| compound | space group | system | method | remark | conduction band minimum below the vacuum level [eV] | experimental value |
|---|---|---|---|---|---|---|
| YScInN3 | I4mm, tetragonal | (1 1 0) slab, slab thickness = 9.5 Å | PBE | - | 2.97 | - |
| ordered Si0.5Sn0.5 | P63mc, hexagonal | (11-20) slab, 8.5 Å layer with hydrogen surface passivation | PBEsol | - | 3.28 | - |
| wurtzite AlN | P63mc | (10-10) surface, 10.8 Å film | PBEsol | - | 3.07 | AlN (wurtzite, P63mc): electron affinity = 1.9 eV (298 K) |
| Ga3SeS2 | - | 2D sheet | PBE+D3(BJ) | - | 3.78 | - |
| ordered Sn0.25Ge0.75 | R3m, rhombohedral | (11-20) slab, 4.2 Å layer with hydrogen surface passivation | PBEsol | - | 3.29 | - |
| In4Se3S | Pmn21 | sheet, 2 layers | PBE+D3(BJ) | doubtful | 4.69 | - |
| ordered MgSe0.4Te0.6 | C2/m, monoclinic | (1 0 0) slab, slab thickness = 9.2 Å | rSCAN | - | 3.43 | - |
| ilmenite CdTiO3 | - | (10-11) slab, slab thickness = 17.3 Å | revPBE | - | 2.86 | - |
| chalcopyrite CdGeAs2 | - | (1 1 0) slab, slab thickness = 8.4 Å | PBEsol+D3(BJ) | - | 4.34 | - |
| GaAl4As5 | R3m | (11-20) surface, 8.1 Å film | LDA | - | 4.22 | - |
| alpha-BeO | - | (10-10) slab, slab thickness = 7.0 Å | HSE06@PBE | - | 1.15 | BeO (P63mc): electron affinity = 1.5 eV |
| CaMg2I6 | - | neutral I vacancy (next to 3 Mg) in a sheet, 27-atom cell | HSE06 | - | 3.08 | - |